crystal; symmetry; case; theory; remark; result
CuSiAsS; R3m; -; r2SCANh; without LO-TO splitting; ω_max(Γ) 575 cm-1
S17TeZr6; Pm, no. 6; carriers: holes; HSE06; or more; m_h* in the heaviest direction (HSE06) 50 m₀
Ag2AlBSe4; I-4, no. 82; -; AMSET without the carriers' screening of phonons (r2SCAN's bands fitted to HSE06's, with spin-orbit coupling); -; "n-type carrier mobility at 600 K computed with AMSET 133 cm²/(V s); (S²σ)_max (n-type, T = 600 K, AMSET) 5.0 μW/(cm K²); S (AMSET, n_e = 10¹⁹ cm⁻³, T = 600 K) -175 uV/K; peak dimensionless figure of merit for electron carriers at 600 K with an assumed phonon thermal conductivity κ_ph 0.25; μ_e (AMSET, 600 K, second-best axis) 127 cm²/(V s); electron POP scattering rate at 600 K (undoped crystal) 65.1 per ps"
Cr3Te4; Pm-3m; -; r2SCAN; -; formation enthalpy -0.25 eV/atom
Sc6O5; C2/m; spin-orbit: if heavy; linear response in r2SCAN; -; electron-phonon mass enhancement parameter λ at the r2SCAN level, after any spin-orbit coupling correction 0.75
Y5Zn2Bi; I4/mcm; -; r2SCAN; -; cell volume per atom 26.8 Å3/atom
GaAlF6; R32; -; Boltzmann equation in the hybrid HSE06; -; "off-diagonal fraction κ_OD/κ_L at room temperature from phonon Boltzmann transport at the HSE06 level 10.60 %; κ_L,max/κ_L,min at room temperature (HSE06, BTE) 1.18; phonon thermal conductivity κ_ph in the direction where it is lowest, from the Boltzmann equation with HSE06 at room temperature 6.11 W/(m·K); average phonon linewidth-to-frequency ratio at room temperature from the Boltzmann transport equation with HSE06 1.76 %; Tr(κ_ph)/3 at room temperature at the HSE06 level 6.5 W/(m·K)"
Ba3La2Ge2S4; R-3m; -; r2SCAN+rVV10; -; magnetization M 0.00 μ_B/atom
As8Be2Ga3InSn2; P-4, no. 81; -; Kwant, on bands from HSE06 with spin-orbit coupling; -; "peak tunnelling current density under forward bias 2.9 log₁₀ of A/cm²; zero-bias specific tunnel resistance -4.6 log₁₀ of Ω cm²; tunnelling current at a reverse bias of 0.3 V 4.9 log₁₀ of A/cm²"
Pt2TiO6; Pnma; -; r2SCAN+U; -; magnetization M 0.00 μ_B/atom
Lu3YO6; R3; temperature: 300; Boltzmann equation in r2SCAN; -; "lowest principal lattice thermal conductivity at room temperature from the phonon Boltzmann equation with r2SCAN force constants 10.93 W/(m·K); ratio of κ_L in the most conductive direction to that in the least conductive at room temperature (Boltzmann transport, r²SCAN) 1.07; ⟨Γ/ω⟩ (phonon BTE, r2SCAN, 300 K) 1.70 %; fractional contribution of intermode tunnelling to κ_ph at room temperature from the phonon Boltzmann equation in r2SCAN 2.00 %"
Ag2NOF7; P1; (010) surface; r2SCAN+rVV10; may be polar; surface formation energy 0.26 J m⁻²
Al2Co4O9; P-3c1, no. 165; -; HSE06; -; theoretical band gap 3.98 eV
Ba3O2Rb; Pmmn, no. 59; -; r2SCAN; -; "reflectance difference between polarizations at 633 nm 30 points; avg. imaginary dielectric constant from band-to-band transitions (800–2500 nm) 8.7; mean absorption cross section per unit volume of a small sphere in water at wavelengths from 700 to 1350 nm 37.9 μm² per μm³; mean absorption cross section per unit volume of a small sphere in water at wavelengths from 400 to 700 nm 20.8 μm² per μm³"
Bi2SiTe4; R-3m, no. 166; -; r2SCAN; -; electronic contribution to the dielectric constant 33.43
Al4C4Ge; P6_3mc, no. 186; -; r2SCAN; -; "ρ_calc 3.61 g/cm^3; E_hull (compound itself excluded from the hull) 233 meV per atom; crystal binding energy relative to isolated atoms 5.35 eV/atom"
AuInSn2Te8Zn2; P-4, no. 81; temperature: 600, bands: hse06, carriers: electrons, doping: 19; r2SCAN's bands fitted to HSE06's (with spin-orbit coupling); -; band-gap energy of the bands employed, from HSE06 with spin-orbit coupling (SOC) 0.70 eV
Nb2SiTe4; P2_1/c, no. 14; no spin; r2SCAN+rVV10; -; theoretical minimum direct band gap 0.45 eV
CuLa2SbSe5; Pnma, no. 62; -; r2SCAN+rVV10; -; "ρ_calc 6.33 g/cm^3; E_hull (compound itself excluded from the hull) 34 meV per atom; crystal binding energy relative to isolated atoms 4.60 eV/atom"
MgGeN2; Pmc21; -; r2SCAN; -; magnetization M 0.00 μ_B/atom
AgAl3O12Si3Tl2; Cc, no. 9; temperature: 300; r2SCAN; -; lattice contribution to the c-axis thermal conductivity at room temperature from Boltzmann transport theory at the r2SCAN level 1.11 W/(m·K)
AlW2; I4/mmm, no. 139; -; r2SCAN; -; magnetization M 0.00 μ_B/atom
Al2CrO12V3; C2/m, no. 12; -; derived from displacements and Berry phases for the dielectric response (r2SCAN+U); -; lowest polar phonon frequency 159 cm-1
Tm2NiSn6; Cmmm; -; r2SCAN; 4f moments left out; magnetization M 0.00 μ_B/atom